formula & system & theory & remark & quadrupole coupling C_Q of ¹⁷O [MHz] & field-gradient asymmetry η \\
\hline
low-density a-InGaZnO4 model with ρ = 5.24 g·cm⁻³ & O atom (bonded to 2 In and 1 Zn; to 2 In, 1 Ga and 1 Zn without the defect; 2.72 Å from the defect) at an O vacancy (charge +2; the missing O was bonded to 1 In, 1 Ga and 1 Zn; nearest metals Ga at 2.1 Å, In at 2.4 Å, Zn at 2.4 Å, Zn at 2.8 Å and In at 3.2 Å) & r2SCAN & such values missed their lab check; a learned potential made the glass & 5.89 & 0.31 \\